Simulation summary

With binary-encounter-Bethe (BEB) theory on G0W0 levels//ωB97X-D3(BJ), we obtain for gaseous SnMeF (name: fluoro(methyl)tin) (remark: not checked against measurements) a total ionisation cross section σ_ion for 70 eV electrons of 8.43 Å², a total ionisation cross section σ_ion for 100 eV electrons of 8.17 Å², a total ionisation cross section σ_ion for 200 eV electrons of 6.49 Å², a total ionisation cross section σ_ion for 500 eV electrons of 3.83 Å² and a total ionisation cross section σ_ion for 1000 eV electrons of 2.33 Å².
With binary-encounter-Bethe (BEB) theory on G0W0 levels//ωB97X-D3(BJ), we obtain for gaseous SiH2(OEt) (name: ethoxodihydridosilicon) (remark: not checked against measurements) a total ionisation cross section σ_ion for 70 eV electrons of 11.6 Å², a total ionisation cross section σ_ion for 100 eV electrons of 11.2 Å², a total ionisation cross section σ_ion for 200 eV electrons of 8.84 Å², a total ionisation cross section σ_ion for 500 eV electrons of 5.16 Å² and a total ionisation cross section σ_ion for 1000 eV electrons of 3.12 Å².
Calculations on gaseous Hf(SiH3)(NMe2)3 (name: tris(dimethylamido)(silyl)hafnium) with binary-encounter-Bethe (BEB) theory on G0W0 levels//ωB97X-D3(BJ) (remark: not checked against measurements) yield a total ionisation cross section σ_ion for 70 eV electrons of 36.2 Å², a total ionisation cross section σ_ion for 100 eV electrons of 34.7 Å², a total ionisation cross section σ_ion for 200 eV electrons of 27.0 Å², a total ionisation cross section σ_ion for 500 eV electrons of 15.6 Å² and a total ionisation cross section σ_ion for 1000 eV electrons of 9.42 Å².
Calculations on gaseous PHMe2 (name: dimethylphosphine) with binary-encounter-Bethe (BEB) theory on G0W0 levels//ωB97X-D3(BJ) (remark: not checked against measurements) yield a total ionisation cross section σ_ion for 70 eV electrons of 10.8 Å², a total ionisation cross section σ_ion for 100 eV electrons of 10.2 Å², a total ionisation cross section σ_ion for 200 eV electrons of 7.77 Å², a total ionisation cross section σ_ion for 500 eV electrons of 4.41 Å² and a total ionisation cross section σ_ion for 1000 eV electrons of 2.64 Å².
Calculations on gaseous SiCl2(OSiMe3) (name: dichloro(trimethylsiloxo)silicon) with binary-encounter-Bethe (BEB) theory on G0W0 levels//ωB97X-D3(BJ) (remark: not checked against measurements) yield a total ionisation cross section σ_ion for 70 eV electrons of 23.8 Å², a total ionisation cross section σ_ion for 100 eV electrons of 22.9 Å², a total ionisation cross section σ_ion for 200 eV electrons of 17.8 Å², a total ionisation cross section σ_ion for 500 eV electrons of 10.3 Å² and a total ionisation cross section σ_ion for 1000 eV electrons of 6.18 Å².
Calculations on gaseous GaCl2(NiPr2) (name: dichloro(diisopropylamido)gallium) with binary-encounter-Bethe (BEB) theory on Hartree-Fock orbitals with an ωB97M-V threshold (remark: not checked against measurements) yield a total ionisation cross section σ_ion for 70 eV electrons of 25.8 Å², a total ionisation cross section σ_ion for 100 eV electrons of 25.2 Å², a total ionisation cross section σ_ion for 200 eV electrons of 20.2 Å², a total ionisation cross section σ_ion for 500 eV electrons of 12.0 Å² and a total ionisation cross section σ_ion for 1000 eV electrons of 7.38 Å².
Calculations on gaseous NiHI (name: hydridoiodonickel) with binary-encounter-Bethe (BEB) theory on G0W0 levels//ωB97X-D3(BJ) (remark: not checked against measurements) yield a total ionisation cross section σ_ion for 70 eV electrons of 9.16 Å², a total ionisation cross section σ_ion for 100 eV electrons of 8.77 Å², a total ionisation cross section σ_ion for 200 eV electrons of 7.05 Å², a total ionisation cross section σ_ion for 500 eV electrons of 4.36 Å² and a total ionisation cross section σ_ion for 1000 eV electrons of 2.74 Å².
With binary-encounter-Bethe (BEB) theory on G0W0 levels//ωB97X-D3(BJ), we obtain for gaseous SiClBr2 (name: dibromochlorosilyl radical) (remark: not checked against measurements) a total ionisation cross section σ_ion for 70 eV electrons of 14.8 Å², a total ionisation cross section σ_ion for 100 eV electrons of 13.8 Å², a total ionisation cross section σ_ion for 200 eV electrons of 10.3 Å², a total ionisation cross section σ_ion for 500 eV electrons of 5.74 Å² and a total ionisation cross section σ_ion for 1000 eV electrons of 3.40 Å².